Calculated properties

formula, case, method, remark, E(adsorbed products) − E(separated reactants) [eV]
bare W(110), "reaction HfCp(NMe2)3 → C11H22HfN3* + H* (by C-H scission; HfCp(NMe2)3 = (cyclopentadienyl)tris(dimethylamido)hafnium) at a full inhibitor layer of methanethiol (bound by MeSH → CH3S* + ½ H2; 8.1 per nm²), less one molecule per cell,, 1.48 nm² cell", optB88-vdW//r2SCAN+rVV10, "not checked against measurements; a product has no bond to the surface, and might desorb; the reference layer relaxed to a lower form", 0.54